Simulation summary

## Ca2SbN3 (space group C2/m)
r2SCAN results
rigidity modulus: 98 GPa
tensile modulus: 237 GPa

## Cu2HfO4 (space group I41/a)
r2SCAN+rVV10 results
maximum atomic magnetic moment μ_max: 0.62 Bohr magnetons
magnetisation μ_0M: 0.00 T
lowest energy among non-FM spin configurations, referenced to FM: -3 meV per magnetic atom

## Ti7Te8 (space group P3m1)
r2SCAN+rVV10 results
remark: the magnetic order is undecided
maximum atomic magnetic moment μ_max: 0.97 Bohr magnetons
magnitude of the spin polarization at the Fermi level: 0.00 %

## CsHg2O2 (space group P-1)
SCAN results
magnetic moment per atom: 0.00 Bohr magnetons per atom